Calculated properties

Calculations on CHOH adsorbed on Si-terminated t-WSi2(112) with rev-vdW-DF2 (remark: this method missed its lab check; the surface itself rearranges) yield a formation energy w.r.t. CH4(g) + H2O(g) + H2(g) of 1.29 eV. With ωB97M-V/SMD//B3LYP-D4, we obtain for the intermediate in the aqueous cleavage of the Ge-F bond of Ge(OH)3-F by acid hydrolysis with H3O⁺ (3 further explicit waters, etchant at 1 mol/L, associative path; at this point: adduct) a Wiberg index of the scissile Ge–F bond to the leaving group of 0.53, an intrinsic atomic orbital (IAO) charge on the Ge center of 1.80 e and an IAO partial charge of the leaving fluorine atom of -0.63 e. Calculations on adsorbed HfI4 on unpassivated Si(100) with a p(2×2) buckled-dimer reconstruction (non-dissociative adsorption, θ = 0.85 nm⁻²) with HSE06-D3//r2SCAN+rVV10 (remark: the same calculation in r2SCAN+rVV10 missed its lab check) yield an adsorption energy E_ads (negative = exothermic) of -2.80 eV. Calculations on Ru(C2H5)Cl(CO)3* → RuCl(CO)3* + C2H5* on Ru(0001) with rev-vdW-DF2 (remark: this method missed its lab check; a ligand is bound by another atom than usual; only an estimate, as no saddle converged) yield a barrier height from the adsorbed reactant to the transition state of 1.40 eV. Calculations on a complex of a vacant Ga site and O on the N site in wurtzite GaN [P63mc] (charge 0, spin 1, about Cs symmetry, nucleus: Ga with 4 N at 1.87 to 1.99 Å, 3.3 Å from the atom with the most spin, mean of 2 alike) with HSE06 hybrid DFT (remark: the ground state is unsure; the isotropic part lacks core polarization) yield a smallest-magnitude principal value of the ⁶⁹Ga hyperfine tensor of -8.71 MHz, a ⁶⁹Ga principal hyperfine coupling constant (second largest in magnitude) of -9.14 MHz and a gallium-69 hyperfine parameter along the principal axis of strongest coupling of -9.60 MHz. With r2SCAN-D4//ωB97X-D3(BJ), we obtain for the gas-phase dissociation BMe2(NMe3) → BMe2 + NMe3 (remark: not checked against measurements) a BDE at 0 K of 1.03 eV. Calculations on an O atom (bonded to 2 In and 2 Zn; 3.70 Å from the defect) at interstitial H (charge +1; as a hydroxyl; nearest metals Zn at 2.4 Å, In at 2.5 Å, Zn at 2.6 Å, In at 2.7 Å and Zn at 2.7 Å) in a-InZnO (In:Zn = 1:1) with r2SCAN meta-GGA (remark: not checked against measurements; a learned potential made the glass; includes a lasting rearrangement of the glass; without the cell's charged background, about 0.2 eV higher per unit of positive charge; with the core hole its sign may differ) yield an initial-state O 1s core-level binding energy shift relative to the O average in the defect-free film of 0.19 eV and an O 1s BE shift (initial state only, same atom, defective minus pristine) of 0.20 eV. With LAK on r2SCAN geometries, we obtain for an O atom (bonded to 1 In, 1 Ga and 1 Zn at 1.84 to 2.13 Å) (the lower in coupling of 2 such) in amorphous-phase InGaZnO4 (quenched structure 5, no defects) (remark: such values missed their lab check; a learned potential made the glass) a ¹⁷O C_Q of 3.35 MHz.